Computed values

With r2SCAN, we obtain for YTi4N5 (P21/m) a ρ of 5.60 g cm⁻³, an energy relative to the most stable decomposition products of 83 meV per atom, a cohesive energy of 6.54 eV/atom and a N(EF) of 0.38 per eV per atom. With r2SCAN+rVV10, we obtain for trigonal CuNiFeKrS4 (P-3) an atomic volume of 20.4 Å^3/atom. With PBEsol, we obtain for tetragonal FeAl2B2 (P4/mbm) a ρ of 4.62 g cm⁻³, an energy relative to the most stable decomposition products of 50 meV per atom and a N(EF) of 0.40 per eV per atom. With r2SCAN+rVV10, we obtain for hexagonal FrHgSb (P6_3/mmc) a ρ of 7.42 g cm⁻³, an energy relative to the most stable decomposition products of -50 meV per atom and a N(EF) of 0.03 per eV per atom. With r2SCAN+rVV10, we obtain for monoclinic CoSi2Bi (P2_1/m) a formation energy from the elements of -0.27 eV/atom. Calculations on rhombohedral BiInTeSe (R-3m) with r2SCAN+rVV10 yield a formation energy from the elements of -0.35 eV/atom. With r2SCAN, we obtain for trigonal Mo2Mn6C3 (P-3m1) a max. atomic moment of 3.16 μ_B, a magnetic polarization J of 0.57 T, an abs((N_↑ − N_↓)/(N_↑ + N_↓)) at EF of 11 % and an energetic preference for ferromagnetism over the lowest-lying alternative ordering of -48.3 meV per magnetic atom. Calculations on orthorhombic Mg3RuO5 (Pmn2_1) with r2SCAN yield a max. atomic moment of 0.95 μ_B, a magnetic polarization J of 0.00 T and an abs((N_↑ − N_↓)/(N_↑ + N_↓)) at EF of 0.00 %. With r2SCAN, we obtain for tetragonal Pt2ThO4 (I4_1/a) a B0 of 203 GPa. Calculations on Mo5O14Cl2 (P21) with HSE06 yield a computed minimum direct energy gap of 2.94 eV. Calculations on rhombohedral Fe2AlVO6 (R3) (start: HSE06) with spin-polarised G0W0@HSE06 yield a height of the lowest empty d state above the conduction band bottom from one-shot GW on top of HSE06 of 0.00 eV. Calculations on tetragonal Co4Ni4Pd (I4/mmm) with r2SCAN yield a modulus of rigidity of 96 GPa and an E-modulus of 251 GPa.